First-principles data

At the transition-state theory with Eckart tunneling on PBE0-D3(BJ)//ωB97X-D3(BJ) level, the gas-phase protolysis Rh(EtCp)(chd) + PH3 → Rh(PH2)(chd) + EtCpH (EtCpH: 1-ethylcyclopentadiene, chd: 1,3-cyclohexadiene) (remark: the same calculation in ωB97M-V missed its lab check on rates) shows a log10 of the rate constant in cm³ molecule⁻¹ s⁻¹ (100 °C, high-pressure limit) of -29.7, a log10 of the rate constant in cm³ molecule⁻¹ s⁻¹ (200 °C, high-pressure limit) of -25.0, a log10 of the rate constant in cm³ molecule⁻¹ s⁻¹ (300 °C, high-pressure limit) of -22.7 and a log10 of the rate constant in cm³ molecule⁻¹ s⁻¹ (400 °C, high-pressure limit) of -21.3.
At the transition-state theory with Eckart tunneling on r2SCAN-D4//ωB97X-D3(BJ) level, the exchange reaction SiH$_{2}$Br$_{2}$(g) + AlH$_{3}$(g) → SiH$_{3}$Br(g) + AlH$_{2}$Br(g) (remark: not checked against measurements; overstated, as the saddle lies below the reactants) shows a log10 of the rate constant in cm³ molecule⁻¹ s⁻¹ (100 °C, high-pressure limit) of -12.0, a log10 of the rate constant in cm³ molecule⁻¹ s⁻¹ (200 °C, high-pressure limit) of -12.2, a log10 of the rate constant in cm³ molecule⁻¹ s⁻¹ (300 °C, high-pressure limit) of -12.4 and a log10 of the rate constant in cm³ molecule⁻¹ s⁻¹ (400 °C, high-pressure limit) of -12.5.
According to transition-state theory with Eckart tunneling on r2SCAN-D4//ωB97X-D3(BJ), the protonolysis reaction ZrCl$_{3}$I(g) + HI(g) → ZrCl$_{2}$I$_{2}$(g) + HCl(g) (remark: the same calculation in ωB97M-V missed its lab check on rates) has a log10 of the rate constant in cm³ molecule⁻¹ s⁻¹ (100 °C, high-pressure limit) of -16.6, a log10 of the rate constant in cm³ molecule⁻¹ s⁻¹ (200 °C, high-pressure limit) of -15.8, a log10 of the rate constant in cm³ molecule⁻¹ s⁻¹ (300 °C, high-pressure limit) of -15.3 and a log10 of the rate constant in cm³ molecule⁻¹ s⁻¹ (400 °C, high-pressure limit) of -14.9.
At the transition-state theory with Eckart tunneling on PW6B95-D3(BJ)//ωB97X-D3(BJ) level, the protonolysis reaction SiH$_{3}$N(CH$_{3}$)$_{2}$(g) + HBr(g) → SiH$_{2}$BrN(CH$_{3}$)$_{2}$(g) + H$_{2}$(g) (remark: the same calculation in ωB97M-V missed its lab check on rates) shows a log10 of the rate constant in cm³ molecule⁻¹ s⁻¹ (100 °C, high-pressure limit) of -27.1, a log10 of the rate constant in cm³ molecule⁻¹ s⁻¹ (200 °C, high-pressure limit) of -24.2, a log10 of the rate constant in cm³ molecule⁻¹ s⁻¹ (300 °C, high-pressure limit) of -22.3 and a log10 of the rate constant in cm³ molecule⁻¹ s⁻¹ (400 °C, high-pressure limit) of -20.9.
According to transition-state theory with Eckart tunneling on r2SCAN-D4//ωB97X-D3(BJ), the gas-phase ligand exchange PtH2(CH3)Cp + AlH3 → PtH3Cp + AlH2(CH3) (remark: not checked against measurements; one step's saddle wasn't found in DFT) has a log10 of the rate constant in cm³ molecule⁻¹ s⁻¹ (100 °C, high-pressure limit) of -16.4, a log10 of the rate constant in cm³ molecule⁻¹ s⁻¹ (200 °C, high-pressure limit) of -15.8, a log10 of the rate constant in cm³ molecule⁻¹ s⁻¹ (300 °C, high-pressure limit) of -15.4 and a log10 of the rate constant in cm³ molecule⁻¹ s⁻¹ (400 °C, high-pressure limit) of -15.0.
According to transition-state theory with Eckart tunneling on r2SCAN-D4//ωB97X-D3(BJ), the gas-phase protolysis NbBr5 + (CH3)2NNH2 → Nb(CH3N(CH3)NH)Br4 + HBr (remark: the same calculation in ωB97M-V missed its lab check on rates; overstated, as the saddle lies below the reactants) has a log10 of the rate constant in cm³ molecule⁻¹ s⁻¹ (100 °C, high-pressure limit) of -13.9, a log10 of the rate constant in cm³ molecule⁻¹ s⁻¹ (200 °C, high-pressure limit) of -14.3, a log10 of the rate constant in cm³ molecule⁻¹ s⁻¹ (300 °C, high-pressure limit) of -14.5 and a log10 of the rate constant in cm³ molecule⁻¹ s⁻¹ (400 °C, high-pressure limit) of -14.6.
According to transition-state theory with Eckart tunneling on PW6B95-D3(BJ)//ωB97X-D3(BJ) (ωB97X-V for some structures), the gas-phase protolysis MoH2(O)Cl2 + H2 → MoH3(O)Cl + HCl (remark: the same calculation in ωB97M-V missed its lab check on rates) has a log10 of the rate constant in cm³ molecule⁻¹ s⁻¹ (100 °C, high-pressure limit) of -30.5, a log10 of the rate constant in cm³ molecule⁻¹ s⁻¹ (200 °C, high-pressure limit) of -26.7, a log10 of the rate constant in cm³ molecule⁻¹ s⁻¹ (300 °C, high-pressure limit) of -24.1 and a log10 of the rate constant in cm³ molecule⁻¹ s⁻¹ (400 °C, high-pressure limit) of -22.3.
According to transition-state theory with Eckart tunneling on r2SCAN-D4//ωB97X-D3(BJ), the protolytic elimination of HF from W(OH)₃F₃ + H₂O to form W(OH)₄F₂ in the gas phase (remark: the same calculation in ωB97M-V missed its lab check on rates) has a log10 of the rate constant in cm³ molecule⁻¹ s⁻¹ (100 °C, high-pressure limit) of -21.6, a log10 of the rate constant in cm³ molecule⁻¹ s⁻¹ (200 °C, high-pressure limit) of -20.0, a log10 of the rate constant in cm³ molecule⁻¹ s⁻¹ (300 °C, high-pressure limit) of -19.0 and a log10 of the rate constant in cm³ molecule⁻¹ s⁻¹ (400 °C, high-pressure limit) of -18.2.
According to transition-state theory with Eckart tunneling on PW6B95-D3(BJ)//ωB97X-D3(BJ), the protonolysis reaction Ta(CH$_{3}$)$_{3}$Cl$_{2}$ + CH$_{3}$C(O)OH → Ta(CH$_{3}$C(O)O)(CH$_{3}$)$_{2}$Cl$_{2}$ + CH$_{4}$ in the gas phase (remark: the same calculation in ωB97M-V missed its lab check on rates) has a log10 of the rate constant in cm³ molecule⁻¹ s⁻¹ (100 °C, high-pressure limit) of -16.9, a log10 of the rate constant in cm³ molecule⁻¹ s⁻¹ (200 °C, high-pressure limit) of -16.6, a log10 of the rate constant in cm³ molecule⁻¹ s⁻¹ (300 °C, high-pressure limit) of -16.5 and a log10 of the rate constant in cm³ molecule⁻¹ s⁻¹ (400 °C, high-pressure limit) of -16.3.
At the transition-state theory with Eckart tunneling on CCSD(T)//ωB97X-D3(BJ) level, the protonolysis reaction TaH$_{2}$I$_{3}$(g) + H$_{2}$(g) → TaH$_{3}$I$_{2}$(g) + HI(g) (remark: the same calculation in ωB97M-V missed its lab check on rates; its basis overbinds saddles with such heavy atoms, so the barrier is probably too low) shows a log10 of the rate constant in cm³ molecule⁻¹ s⁻¹ (100 °C, high-pressure limit) of -30.5, a log10 of the rate constant in cm³ molecule⁻¹ s⁻¹ (200 °C, high-pressure limit) of -26.4, a log10 of the rate constant in cm³ molecule⁻¹ s⁻¹ (300 °C, high-pressure limit) of -23.8 and a log10 of the rate constant in cm³ molecule⁻¹ s⁻¹ (400 °C, high-pressure limit) of -21.9.
At the transition-state theory with Eckart tunneling on ωB97M-V//ωB97X-D3(BJ) level, the gas-phase oxidative addition MoHCp(CO)2 + SiH2Cl2 → MoH(SiH2Cl)CpCl(CO)2 (remark: this method missed its lab check on rates; overstated, as the saddle lies below the reactants; may be far slower at low pressure) shows a log10 of the rate constant in cm³ molecule⁻¹ s⁻¹ (100 °C, high-pressure limit) of -9.7, a log10 of the rate constant in cm³ molecule⁻¹ s⁻¹ (200 °C, high-pressure limit) of -10.7, a log10 of the rate constant in cm³ molecule⁻¹ s⁻¹ (300 °C, high-pressure limit) of -11.6 and a log10 of the rate constant in cm³ molecule⁻¹ s⁻¹ (400 °C, high-pressure limit) of -12.2.
According to transition-state theory with Eckart tunneling on PBE0-D3(BJ)//ωB97X-D3(BJ), the gas-phase ligand exchange Ru(CH2CHCH2)2(cod) + SiH3N(CH3)2 → Ru(CH2CHCH2)(N(CH3)2)(cod) + SiH3CH2CHCH2 (cod: 1,5-cyclooctadiene) (remark: not checked against measurements; part of the path wasn't followed, so the barrier may be higher) has a log10 of the rate constant in cm³ molecule⁻¹ s⁻¹ (100 °C, high-pressure limit) of -42.7, a log10 of the rate constant in cm³ molecule⁻¹ s⁻¹ (200 °C, high-pressure limit) of -37.2, a log10 of the rate constant in cm³ molecule⁻¹ s⁻¹ (300 °C, high-pressure limit) of -33.6 and a log10 of the rate constant in cm³ molecule⁻¹ s⁻¹ (400 °C, high-pressure limit) of -31.1.
According to transition-state theory with Eckart tunneling on r2SCAN-D4//ωB97X-D3(BJ), the gas-phase ligand exchange Co(Me-amd)2 + Al(CH3)3 → Co(Me-amd)(CH3) + Al(Me-amd)(CH3)2 (Me-amd: N,N'-dimethylacetamidinate) (remark: not checked against measurements; in ωB97M-V at 300 °C it's limited by collisions, so only an upper bound; overstated, as the saddle lies below the reactants) has a log10 of the rate constant in cm³ molecule⁻¹ s⁻¹ (100 °C, high-pressure limit) of -9.5, a log10 of the rate constant in cm³ molecule⁻¹ s⁻¹ (200 °C, high-pressure limit) of -9.5, a log10 of the rate constant in cm³ molecule⁻¹ s⁻¹ (300 °C, high-pressure limit) of -9.5 and a log10 of the rate constant in cm³ molecule⁻¹ s⁻¹ (400 °C, high-pressure limit) of -9.8.
At the transition-state theory with Eckart tunneling on PW6B95-D3(BJ)//ωB97X-D3(BJ) level, Co(acac)2(g) + Cl(g) → Co(CH$_{3}$C(O)CHC(CH$_{2}$)O)(acac)(g) + HCl(g) (acac: acetylacetonate) (remark: not checked against measurements) shows a log10 of the rate constant in cm³ molecule⁻¹ s⁻¹ (100 °C, high-pressure limit) of -9.4, a log10 of the rate constant in cm³ molecule⁻¹ s⁻¹ (200 °C, high-pressure limit) of -9.5, a log10 of the rate constant in cm³ molecule⁻¹ s⁻¹ (300 °C, high-pressure limit) of -9.7 and a log10 of the rate constant in cm³ molecule⁻¹ s⁻¹ (400 °C, high-pressure limit) of -9.8.
At the transition-state theory with Eckart tunneling on PW6B95-D3(BJ)//ωB97X-D3(BJ) level, vapor-phase SiH$_{2}$Cl$_{2}$ addition to VOCl$_{3}$ producing V(SiH$_{2}$ClO)Cl$_{4}$ (remark: not checked against measurements; may be far slower at low pressure) shows a log10 of the rate constant in cm³ molecule⁻¹ s⁻¹ (100 °C, high-pressure limit) of -30.0, a log10 of the rate constant in cm³ molecule⁻¹ s⁻¹ (200 °C, high-pressure limit) of -26.9, a log10 of the rate constant in cm³ molecule⁻¹ s⁻¹ (300 °C, high-pressure limit) of -24.8 and a log10 of the rate constant in cm³ molecule⁻¹ s⁻¹ (400 °C, high-pressure limit) of -23.3.
According to transition-state theory with Eckart tunneling on r2SCAN-D4//ωB97X-D3(BJ), the insertion reaction CrO$_{2}$Cl$_{2}$ + SiF$_{2}$ → CrO$_{2}$(SiClF$_{2}$)Cl in the gas phase (remark: the same calculation in ωB97M-V missed its lab check on rates; may be far slower at low pressure) has a log10 of the rate constant in cm³ molecule⁻¹ s⁻¹ (100 °C, high-pressure limit) of -14.9, a log10 of the rate constant in cm³ molecule⁻¹ s⁻¹ (200 °C, high-pressure limit) of -14.7, a log10 of the rate constant in cm³ molecule⁻¹ s⁻¹ (300 °C, high-pressure limit) of -14.6 and a log10 of the rate constant in cm³ molecule⁻¹ s⁻¹ (400 °C, high-pressure limit) of -14.5.
According to transition-state theory with Eckart tunneling on CCSD(T)//ωB97X-D3(BJ), the exchange reaction MoOF$_{4}$(g) + SiCl$_{4}$(g) → MoOClF$_{3}$(g) + SiCl$_{3}$F(g) (remark: not checked against measurements; part of the path wasn't followed, so the barrier may be higher; its basis overbinds saddles with such heavy atoms, so the barrier is probably too low) has a log10 of the rate constant in cm³ molecule⁻¹ s⁻¹ (100 °C, high-pressure limit) of -25.0, a log10 of the rate constant in cm³ molecule⁻¹ s⁻¹ (200 °C, high-pressure limit) of -22.8, a log10 of the rate constant in cm³ molecule⁻¹ s⁻¹ (300 °C, high-pressure limit) of -21.4 and a log10 of the rate constant in cm³ molecule⁻¹ s⁻¹ (400 °C, high-pressure limit) of -20.4.
According to transition-state theory with Eckart tunneling on r2SCAN-D4//ωB97X-D3(BJ), the exchange reaction Ta(CH$_{3}$)$_{3}$Cl$_{2}$(g) + SiCl(CH$_{3}$)$_{3}$(g) → Ta(CH$_{3}$)$_{2}$Cl$_{3}$(g) + Si(CH$_{3}$)$_{4}$(g) (remark: not checked against measurements) has a log10 of the rate constant in cm³ molecule⁻¹ s⁻¹ (100 °C, high-pressure limit) of -40.4, a log10 of the rate constant in cm³ molecule⁻¹ s⁻¹ (200 °C, high-pressure limit) of -35.2, a log10 of the rate constant in cm³ molecule⁻¹ s⁻¹ (300 °C, high-pressure limit) of -31.8 and a log10 of the rate constant in cm³ molecule⁻¹ s⁻¹ (400 °C, high-pressure limit) of -29.4.
At the transition-state theory with Eckart tunneling on ωB97M-V//ωB97X-D3(BJ) level, the gas-phase ligand exchange Cu(dmap)2 + AlH(CH3)2 → CuH(dmap) + Al(dmap)(CH3)2 (dmap: 1-dimethylamino-2-propoxide) (remark: not checked against measurements; in ωB97M-V at 300 °C it's limited by collisions, so only an upper bound; overstated, as the saddle lies below the reactants; the pair may be trapped as a complex) shows a log10 of the rate constant in cm³ molecule⁻¹ s⁻¹ (100 °C, high-pressure limit) of -9.5, a log10 of the rate constant in cm³ molecule⁻¹ s⁻¹ (200 °C, high-pressure limit) of -9.4, a log10 of the rate constant in cm³ molecule⁻¹ s⁻¹ (300 °C, high-pressure limit) of -9.4 and a log10 of the rate constant in cm³ molecule⁻¹ s⁻¹ (400 °C, high-pressure limit) of -9.4.
At the transition-state theory with Eckart tunneling on ωB97M-V//ωB97X-D3(BJ) level, the protonolysis reaction SiI$_{3}$CH$_{3}$(g) + HI(g) → SiI$_{4}$(g) + CH$_{4}$(g) (remark: this method missed its lab check on rates) shows a log10 of the rate constant in cm³ molecule⁻¹ s⁻¹ (100 °C, high-pressure limit) of -44.8, a log10 of the rate constant in cm³ molecule⁻¹ s⁻¹ (200 °C, high-pressure limit) of -38.3, a log10 of the rate constant in cm³ molecule⁻¹ s⁻¹ (300 °C, high-pressure limit) of -34.0 and a log10 of the rate constant in cm³ molecule⁻¹ s⁻¹ (400 °C, high-pressure limit) of -30.9.
At the transition-state theory with Eckart tunneling on ωB97M-V//ωB97X-D3(BJ) level, the gas-phase oxidative addition Pt(CH3)2(cod) + HF → PtH(CH3)2(cod)F (cod: 1,5-cyclooctadiene) (remark: this method missed its lab check on rates; a far lower saddle may exist; may be far slower at low pressure) shows a log10 of the rate constant in cm³ molecule⁻¹ s⁻¹ (100 °C, high-pressure limit) of -36.9, a log10 of the rate constant in cm³ molecule⁻¹ s⁻¹ (200 °C, high-pressure limit) of -31.8, a log10 of the rate constant in cm³ molecule⁻¹ s⁻¹ (300 °C, high-pressure limit) of -28.4 and a log10 of the rate constant in cm³ molecule⁻¹ s⁻¹ (400 °C, high-pressure limit) of -26.0.
At the transition-state theory with Eckart tunneling on r2SCAN-D4//ωB97X-D3(BJ) level, the reaction of Ta(CH$_{3}$O)$_{5}$ with Si$_{2}$H$_{6}$ to form Ta(CH$_{3}$O)$_{4}$(SiH$_{3}$) and SiH$_{3}$OCH$_{3}$ in the gas phase (remark: not checked against measurements) shows a log10 of the rate constant in cm³ molecule⁻¹ s⁻¹ (100 °C, high-pressure limit) of -27.1, a log10 of the rate constant in cm³ molecule⁻¹ s⁻¹ (200 °C, high-pressure limit) of -24.7, a log10 of the rate constant in cm³ molecule⁻¹ s⁻¹ (300 °C, high-pressure limit) of -23.1 and a log10 of the rate constant in cm³ molecule⁻¹ s⁻¹ (400 °C, high-pressure limit) of -22.0.
According to transition-state theory with Eckart tunneling on CCSD(T)//ωB97X-D3(BJ), the protonolysis reaction HfCl$_{4}$(g) + HBr(g) → HfBrCl$_{3}$(g) + HCl(g) (remark: the same calculation in ωB97M-V missed its lab check on rates; its basis overbinds saddles with such heavy atoms, so the barrier is probably too low) has a log10 of the rate constant in cm³ molecule⁻¹ s⁻¹ (100 °C, high-pressure limit) of -16.7, a log10 of the rate constant in cm³ molecule⁻¹ s⁻¹ (200 °C, high-pressure limit) of -15.8, a log10 of the rate constant in cm³ molecule⁻¹ s⁻¹ (300 °C, high-pressure limit) of -15.2 and a log10 of the rate constant in cm³ molecule⁻¹ s⁻¹ (400 °C, high-pressure limit) of -14.8.
At the transition-state theory with Eckart tunneling on PW6B95-D3(BJ)//ωB97X-D3(BJ) level, the protonolysis reaction SnCl$_{4}$(g) + H$_{2}$O$_{2}$(g) → Sn(OOH)Cl$_{3}$(g) + HCl(g) (remark: the same calculation in ωB97M-V missed its lab check on rates) shows a log10 of the rate constant in cm³ molecule⁻¹ s⁻¹ (100 °C, high-pressure limit) of -23.3, a log10 of the rate constant in cm³ molecule⁻¹ s⁻¹ (200 °C, high-pressure limit) of -21.3, a log10 of the rate constant in cm³ molecule⁻¹ s⁻¹ (300 °C, high-pressure limit) of -19.9 and a log10 of the rate constant in cm³ molecule⁻¹ s⁻¹ (400 °C, high-pressure limit) of -18.9.
According to transition-state theory with Eckart tunneling on PBE0-D3(BJ)//ωB97X-D3(BJ), the gas-phase ligand exchange ZrF4 + SiCl4 → ZrClF3 + SiCl3F (remark: not checked against measurements; part of the path wasn't followed, so the barrier may be higher) has a log10 of the rate constant in cm³ molecule⁻¹ s⁻¹ (100 °C, high-pressure limit) of -22.2, a log10 of the rate constant in cm³ molecule⁻¹ s⁻¹ (200 °C, high-pressure limit) of -20.6, a log10 of the rate constant in cm³ molecule⁻¹ s⁻¹ (300 °C, high-pressure limit) of -19.5 and a log10 of the rate constant in cm³ molecule⁻¹ s⁻¹ (400 °C, high-pressure limit) of -18.7.
At the transition-state theory with Eckart tunneling on r2SCAN-D4//ωB97X-D3(BJ) level, the exchange reaction Hf(CH$_{3}$O)$_{4}$(g) + SiH$_{2}$Cl$_{2}$(g) → Hf(CH$_{3}$O)$_{3}$Cl(g) + SiH$_{2}$ClOCH$_{3}$(g) (remark: not checked against measurements; overstated, as the saddle lies below the reactants) shows a log10 of the rate constant in cm³ molecule⁻¹ s⁻¹ (100 °C, high-pressure limit) of -12.1, a log10 of the rate constant in cm³ molecule⁻¹ s⁻¹ (200 °C, high-pressure limit) of -12.7, a log10 of the rate constant in cm³ molecule⁻¹ s⁻¹ (300 °C, high-pressure limit) of -13.1 and a log10 of the rate constant in cm³ molecule⁻¹ s⁻¹ (400 °C, high-pressure limit) of -13.3.
According to transition-state theory with Eckart tunneling on ωB97M-V//ωB97X-D3(BJ), the formation of Al(CH$_{2}$)(CH$_{3}$)Cl and HBr from Al(CH$_{3}$)$_{2}$Cl and a free Br atom via gas-phase abstraction (remark: the pair may be trapped as a complex) has a log10 of the rate constant in cm³ molecule⁻¹ s⁻¹ (100 °C, high-pressure limit) of -17.7, a log10 of the rate constant in cm³ molecule⁻¹ s⁻¹ (200 °C, high-pressure limit) of -16.3, a log10 of the rate constant in cm³ molecule⁻¹ s⁻¹ (300 °C, high-pressure limit) of -15.4 and a log10 of the rate constant in cm³ molecule⁻¹ s⁻¹ (400 °C, high-pressure limit) of -14.7.
At the transition-state theory with Eckart tunneling on r2SCAN-D4//ωB97X-D3(BJ) level, the protonolysis reaction Al(CH$_{3}$)ClF(g) + HF(g) → AlClF$_{2}$(g) + CH$_{4}$(g) (remark: the same calculation in ωB97M-V missed its lab check on rates; overstated, as the saddle lies below the reactants) shows a log10 of the rate constant in cm³ molecule⁻¹ s⁻¹ (100 °C, high-pressure limit) of -9.4, a log10 of the rate constant in cm³ molecule⁻¹ s⁻¹ (200 °C, high-pressure limit) of -9.8, a log10 of the rate constant in cm³ molecule⁻¹ s⁻¹ (300 °C, high-pressure limit) of -10.2 and a log10 of the rate constant in cm³ molecule⁻¹ s⁻¹ (400 °C, high-pressure limit) of -10.6.
According to transition-state theory with Eckart tunneling on ωB97M-V//ωB97X-D3(BJ), the gas-phase reaction MoCp2 + B(OH)(OSiH3)2 → MoH(OB(OSiH3)2)Cp2 (second reactant: a molecular model of boron's hydroxyl; surface modeled: silica) (remark: not checked against measurements; needs a change of spin, so may be far slower; another path, which needs no crossing of spins, may set the rate) has a log10 of the rate constant in cm³ molecule⁻¹ s⁻¹ (100 °C, singlet path, high-pressure limit) of -22.5, a log10 of the rate constant in cm³ molecule⁻¹ s⁻¹ (200 °C, singlet path, high-pressure limit) of -21.3, a log10 of the rate constant in cm³ molecule⁻¹ s⁻¹ (300 °C, singlet path, high-pressure limit) of -20.4 and a log10 of the rate constant in cm³ molecule⁻¹ s⁻¹ (400 °C, singlet path, high-pressure limit) of -19.8.
At the transition-state theory with Eckart tunneling on ωB97M-V//ωB97X-D3(BJ) level, the gas-phase abstraction Nb(CH3)3Cl2 + H → Nb(CH2)(CH3)2Cl2 + H2 (remark: not checked against measurements) shows a log10 of the rate constant in cm³ molecule⁻¹ s⁻¹ (100 °C, high-pressure limit) of -14.0, a log10 of the rate constant in cm³ molecule⁻¹ s⁻¹ (200 °C, high-pressure limit) of -13.3, a log10 of the rate constant in cm³ molecule⁻¹ s⁻¹ (300 °C, high-pressure limit) of -12.7 and a log10 of the rate constant in cm³ molecule⁻¹ s⁻¹ (400 °C, high-pressure limit) of -12.3.
At the transition-state theory with Eckart tunneling on r2SCAN-D4//ωB97X-D3(BJ) level, the protonolysis reaction Ru(OH)$_{2}$Cl$_{2}$(g) + H$_{2}$O(g) → Ru(OH)$_{3}$Cl(g) + HCl(g) (remark: the same calculation in ωB97M-V missed its lab check on rates; overstated, as the saddle lies below the reactants) shows a log10 of the rate constant in cm³ molecule⁻¹ s⁻¹ (100 °C, high-pressure limit) of -12.7, a log10 of the rate constant in cm³ molecule⁻¹ s⁻¹ (200 °C, high-pressure limit) of -12.4, a log10 of the rate constant in cm³ molecule⁻¹ s⁻¹ (300 °C, high-pressure limit) of -12.4 and a log10 of the rate constant in cm³ molecule⁻¹ s⁻¹ (400 °C, high-pressure limit) of -12.5.